DFT (PBEsol) gives InGaAlAs3 (Pmm2) an enthalpy of formation of -0.30 eV atom⁻¹.

MS2 predicts that Co6Zn3Si2Ge (Cmmm) (remark: doubtful: it includes the strain energy of another functional's geometry) has an enthalpy of formation of -0.26 eV atom⁻¹.